## potassium tin telluride (K₂SnTe₃) (space group P1̄), (101) face
r2SCAN results
surface energy: 0.12 J/m2

## MgTa2N4 (space group Cmcm), (001) surface
r2SCAN results
surface energy: 1.47 J/m2

## Ba15Cu32GeO32 (space group I-4m2), (101) surface
r2SCAN results
remark: perhaps lowered by a distortion
surface energy: 0.90 J/m2

## silver aluminum sulfide (AgAlS₂) (space group P3m1), (202̄1) face
r2SCAN results
surface energy: 0.40 J/m2

## CsAgZrTe3 (space group Cmcm), (011) surface
r²SCAN+rVV10 results
surface energy: 0.40 J/m2

## Ag₁₈PdN₆Se₅O₁₈ (space group P1), (11̄0) face
r2SCAN results
surface energy: 0.48 J/m2

## intermetallic CoOs (space group Pmma), (001) face
r2SCAN results
surface energy: 2.69 J/m2

## AgIn₃As₂Te₂ (space group P4̄m2), (001) face
r2SCAN results
surface energy: 0.21 J/m2

## TbRh2Si2 (space group I4/mmm), (105) surface
r2SCAN results
surface energy: 1.81 J/m2

## intermetallic Mn₄Co₅Ga (space group R3̄m), (101̄4) face
r2SCAN results
surface energy: 2.46 J/m2

## Pt8Cd (space group I4/mmm), (301) surface
r2SCAN results
surface energy: 1.55 J/m2

## yttrium scandium palladium silicide (Y₂Sc₃Pd₄Si₆) (space group Immm), (123) face
r2SCAN results
surface energy: 1.43 J/m2

## intermetallic Mg₃In (space group P6₃/mmc), (303̄1) face
r²SCAN+rVV10 results
remark: perhaps lowered by a distortion
surface energy: 0.75 J/m2

## kesterite Ag₂ZnSiS₄, (101) face
r²SCAN+rVV10 results
surface energy: 0.58 J/m2

## ordered Mg₀.₅Hg₀.₅Se₀.₅S₀.₅ (space group P3m1), (101̄0) face
r²SCAN+rVV10 results
surface energy: 0.44 J/m2

## CsEuAsSe3 (space group P21/c), (111) surface
r²SCAN+rVV10 results
surface energy: 0.35 J/m2

## Ca2Fe2Ni15 (space group R-3m), (10-11) surface
r2SCAN results
surface energy: 1.74 J/m2

## double perovskite Cs₂BiCuCl₆, (111) face
r²SCAN+rVV10 results
remark: may be polar
surface energy: 0.35 J/m2

## intermetallic Ti₂NbPd (space group P4/mmm), (102) face
r2SCAN results
surface energy: 2.01 J/m2

## Sr2Pd2Sb (space group C2/c), (31-1) surface
r2SCAN results
surface energy: 0.68 J/m2

## intermetallic Pd₄Ag₃ (space group R3̄m), (0001) face
r2SCAN results
surface energy: 1.25 J/m2

## Hg2ZnSe3 (space group Cc), (33-1) surface
r²SCAN+rVV10 results
surface energy: 0.38 J/m2

## Cu2AlBO4 (space group I-4), (123) surface
r2SCAN results
remark: may be polar
surface energy: 0.97 J/m2

## MnP-type IrSi (space group Pnma), (010) face
LDA results
surface energy: 2.26 J/m2